Calculated properties

According to r2SCAN, Ti<sub>2</sub>AgZn<sub>3</sub> (P4/mmm) has a CIE 1976 lightness of 77, a CIELAB a* of 4, a colour coordinate b* of 3 and a C* value in CIELAB color space of 5.
At the r2SCAN level, LiPa<sub>4</sub>O<sub>10</sub> (I4/m) shows an absolute value of the spin moment μ<sub>S</sub> at the Pa site (SOC included) of 0.10 μ_B and a total m<sub>s</sub> (with SOC) of 0.49 μB per formula unit.